Simulation summary

## isolated Ta adatom on Cu(110)
r²SCAN+rVV10 results
remark: the adatom is metastable, as it's lower once it enters or rearranges the surface
ΔE for adatom–surface atom exchange: -0.890 eV